{"compound": "Nb₂Pt", "space_group": "P4/nmm", "method": "DFT-r2SCAN", "lattice constant a [angstrom]": 3.351, "unit-cell edge length c [angstrom]": 9.200, "ρ [g/cm3]": 12.24, "mean distance to the closest neighbouring atom [angstrom]": 2.740, "mean Nb–neighbor distance (14 nearest neighbors) [angstrom]": 3.027}